Crystal; Symmetry; Method; Remark; Top optical phonon [cm-1]
TiIr3O8; Cmmm; SevenNet-0 (machine-learned potential); without LO-TO splitting; 690
rhombohedral Cd2SeTe; R3m; r²SCAN+rVV10; without LO-TO splitting; 178